First-principles data

Hf<sub>5</sub>Si<sub>3</sub>N (P6<sub>3</sub>/mcm), C interstitial defect (C<sub>i</sub>) by r2SCAN -> binding energy E<sub>b</sub> of one inserted C atom -1.24 eV, relaxation volume of one C interstitial 8.1 Å³, change in total magnetization of the cell upon insertion of one C atom 0.00 Bohr magnetons
Ti<sub>4</sub>GeSi<sub>3</sub> (P2<sub>1</sub>/m), C interstitial defect (C<sub>i</sub>) by PBEsol -> binding energy E<sub>b</sub> of one inserted C atom -1.47 eV, relaxation volume of one C interstitial 4.5 Å³, change in total magnetization of the cell upon insertion of one C atom 0.00 Bohr magnetons
MnNi<sub>7</sub> (Fm-3m), C interstitial defect (C<sub>i</sub>) by r2SCAN -> binding energy E<sub>b</sub> of one inserted C atom -0.77 eV, relaxation volume of one C interstitial 7.7 Å³, change in total magnetization of the cell upon insertion of one C atom -0.88 Bohr magnetons
HfTaN<sub>2</sub> (Pbcm), C interstitial defect (C<sub>i</sub>) by r2SCAN (remark: with one N atom pushed out of its site) -> binding energy E<sub>b</sub> of one inserted C atom -4.09 eV, relaxation volume of one C interstitial 10.7 Å³
GeAsTe<sub>2</sub> (P4/mmm), C interstitial defect (C<sub>i</sub>) by r2SCAN+rVV10 (remark: sensitive to the k-mesh) -> binding energy E<sub>b</sub> of one inserted C atom -2.20 eV
Ag<sub>17</sub>In<sub>9</sub> (Cm), C interstitial defect (C<sub>i</sub>) by r2SCAN -> binding energy E<sub>b</sub> of one inserted C atom -3.65 eV, relaxation volume of one C interstitial 11.5 Å³, change in total magnetization of the cell upon insertion of one C atom 0.00 Bohr magnetons
Pd<sub>13</sub>B<sub>2</sub> (P-1), C interstitial defect (C<sub>i</sub>) by r2SCAN (remark: in a cell of 15 atoms) -> binding energy E<sub>b</sub> of one inserted C atom -0.93 eV, relaxation volume of one C interstitial 8.2 Å³
Ir<sub>2</sub>Ge<sub>5</sub> (C2/c), C interstitial defect (C<sub>i</sub>) by r2SCAN (remark: with the framework broken) -> binding energy E<sub>b</sub> of one inserted C atom -2.82 eV